When Tl5AsS4 in Cm is calculated with r2SCAN+rVV10, the calculated energy gap is 0.95 eV.

We ran DFT (r2SCAN) on Eu<sub>2</sub>Ir<sub>2</sub>Sn in Cmmm, orthorhombic and found that its cell volume per atom is 24.4 A^3/atom.

We ran r2SCAN+rVV10 on TaWS in P4/nmm, tetragonal and found that its formation energy is -0.23 eV/atom.

When SrHg(CO<sub>3</sub>)<sub>2</sub> in P2<sub>1</sub>/c, monoclinic is calculated with DFT (r2SCAN), the cell volume per atom is 14.2 A^3/atom.

We ran hybrid DFT (HSE06) on Ba<sub>2</sub>TeCl<sub>3</sub> in I4/mmm, tetragonal and found that its calculated smallest direct band-gap energy E<sub>g</sub>,dir is 2.43 eV.

When KTl<sub>2</sub>GaF<sub>6</sub> in R-3, rhombohedral is calculated with r2SCAN+rVV10, the ΔE vs. competing phases is -7 meV atom⁻¹.

We ran DFT (r2SCAN) on ThRh2Si2 in I4/mmm and found that its ρ is 9.62 g/cm³, its atomization energy per atom is 6.37 eV/atom and its DOS at E<sub>F</sub> is 0.544 per eV per atom.

We ran DFT (r2SCAN) on SrScCl<sub>5</sub> in P2<sub>1</sub>/c, monoclinic and found that its ρ is 2.62 g/cm³, its ΔE vs. competing phases is 14 meV atom⁻¹ and its atomization energy per atom is 4.37 eV/atom.